Calculated properties

[r²SCAN+rVV10//rev-vdW-DF2] WOF4(a) → WF4(a) + O(a) on Si-terminated t-WSi2(112) predosed to a coverage of 6.4 Cl atoms/nm², 1.24 nm² cell (remark: the same calculation in rev-vdW-DF2 missed its lab check on clean surfaces' barriers; the layer has a lower arrangement that the search missed; the saddle has no imaginary mode on a rigid slab; the surface itself rearranges; may include a further rebuilding of the surface): E_a,app (from the gas-phase reactant) = 1.19 eV
[rev-vdW-DF2 with HSE06 band edges] tetragonal ordered Mg0.5Zn0.5Se [P-4m2], potassium-for-zinc substitution, an ordered alloy, with the pure elements as reservoirs (remark: not converged with the cell's size; not checked against measurements): formation energy with the Fermi level at midgap = 1.02 eV, energetically most favorable charge state, Fermi level halfway between VBM and CBM = -1 e